Calculated properties

Compound	Case	Functional	Remark	Result
homogeneous gas reaction CrO2Cl2 + SiH2 → CrO2(SiH2Cl)Cl (bond insertion)	-	ωB97M-V//ωB97X-D3(BJ)	this method missed its lab check on transition metals' reaction enthalpies; a species has a lower, rearranged form	reaction enthalpy at 298 K -290.0 kJ/mol; Gibbs energy of reaction at 100 °C and 1 bar -238.7 kJ/mol; Gibbs energy of reaction at 200 °C and 1 bar -223.9 kJ/mol; Gibbs energy of reaction at 300 °C and 1 bar -209.2 kJ/mol; Gibbs energy of reaction at 400 °C and 1 bar -194.5 kJ/mol
corundum (Al2O3)	palladium on the aluminum site (Pd_Al), total magnetization (μB): 1 for q = 0, 2 for q = -1	DFT (r2SCAN)	such values missed their lab check	relaxation energy (charge 0, from the geometry of charge -1) 1.24 eV; Huang Rhys factor (charge 0, from the geometry of charge -1) 19; effective phonon energy (charge 0, along the 0/-1 configuration coordinate) 56 meV; relaxation energy (charge -1, from the geometry of charge 0) 1.37 eV; Huang Rhys factor (charge -1, from the geometry of charge 0) 21; effective phonon energy (charge -1, along the 0/-1 configuration coordinate) 55 meV
single Rh atom on free-standing ML 1H-TaS2 with one empty S column	-	rev-vdW-DF2	not checked against measurements; leaving the opening costs more	barrier to pass through the sheet from where it lands 1.56 eV
a-In–Ga–Zn–O with cation ratio In:Ga:Zn = 3:1:2	Zn atom (bonded to 4 O at 1.89 to 2.06 Å), quenched structure 1, no defects	DFT (r2SCAN)	such values missed their lab check; a learned potential made the glass	quadrupole coupling C_Q of ⁶⁷Zn -13.6 MHz; field-gradient asymmetry η 0.76
CH3CH(C)NC(CH3)NCH(CH)CH3* → CH3CH(C)NC(CH3)N* + CH3CHCH* on Co(0001)	-	rev-vdW-DF2	not checked against measurements	reaction energy (each species adsorbed separately) -0.44 eV
wurtzite Al0.75Sc0.25N with Hf on 8.33% of the cation sites and C on 8.33% of the anion sites	stress-free, one quasi-random Al32Sc12Hf4C4N44 cell	r²SCAN+rVV10	-	mean Bader charge of Al 2.48 e; mean Bader charge of Hf 2.28 e; mean Bader charge of Sc 1.88 e; mean Bader charge of N -2.28 e; mean Bader charge of C -2.70 e
α-cristobalite SiO2(101) with 4.9 single silanols per nm²	band of the Si-O stretch of OH bonded to Si (mixed with the bend of OH bonded to Si; motion of the slab's own bonds; 3 modes per cell) at the reacting site before the step O-H* + Mo(NtBu)2(NMe2)2 → O-Mo(NtBu)2(NMe2)* + HNMe2, 1.6 nm² cell	rev-vdW-DF2	not checked against measurements	infrared intensity (per cell, field normal to the surface) 210 km/mol
an O vacancy with added H near the interface of amorphous HfO2 on amorphous InGaZn4O7	6.7 Å into the amorphous InGaZn4O7 from interface 1	HISS	one site in one model; the glass itself may hold the carrier; the passivant doesn't stay bonded at the defect; includes a wider rearrangement of the stack; its depth differs with its charge; the same calculation in HSE06 missed its lab check	transition level above valence band of amorphous InGaZn4O7 (+3/+1) 3.35 eV
gas-phase dissociative ionization e⁻ + Hdmae → (CH3)2NCHCH2OH⁺ + H + 2 e⁻	parent molecule: 2-dimethylaminoethanol	ωB97M-V//ωB97X-D3(BJ)	-	thermochemical threshold energy at 0 K 9.19 eV
exchange reaction Al(CH3)2Cl(g) + BH3(g) → AlH(CH3)Cl(g) + BH2CH3(g)	-	collision-limit rate theory on PBE0-D3(BJ)//ωB97X-D3(BJ)	not checked against measurements; no saddle was found, and the real rate may be far lower; the pair may be trapped as a complex	log10 of an upper bound on the rate constant in cm³ molecule⁻¹ s⁻¹ (100 °C, high-pressure limit) -9.2; log10 of an upper bound on the rate constant in cm³ molecule⁻¹ s⁻¹ (200 °C, high-pressure limit) -9.1; log10 of an upper bound on the rate constant in cm³ molecule⁻¹ s⁻¹ (300 °C, high-pressure limit) -9.1; log10 of an upper bound on the rate constant in cm³ molecule⁻¹ s⁻¹ (400 °C, high-pressure limit) -9.1
gas-phase dissociative electron attachment e⁻ + MnMe(CO)3 → Mn(CO)3⁻ + CH3	-	ωB97M-V//ωB97X-D3(BJ)	not checked against measurements; the double hybrid and the other functionals disagree; a ground state's spin is unsure; spin-contaminated	thermochemical threshold energy at 0 K 1.03 eV
β-Si3N4(0001) surface terminated with 6.0 OH nm⁻² and 6.0 NH nm⁻²	reaction O-H* + SiMe2(NMe2)2 → O-SiMe2(NMe2)* + HNMe2 (SiMe2(NMe2)2 = bis(dimethylamino)dimethylsilane), surface cell area 1.50 nm², p = 10 Pa	transition-state theory on r²SCAN+rVV10	this method missed its lab check on sticking probabilities; a lower path may exist; the slab has a lower form	Arrhenius activation energy of the reaction from the adsorbed state (250 °C) 0.86 eV; log10 of the prefactor of the reaction from the adsorbed state in s⁻¹ (250 °C) 11.5; log10 of the rate constant of the reaction from the adsorbed state in s⁻¹ (250 °C) 3.2; log10 of the reverse rate constant in s⁻¹ (250 °C) -6.2; log10 of the reaction probability per collision (250 °C) -6.3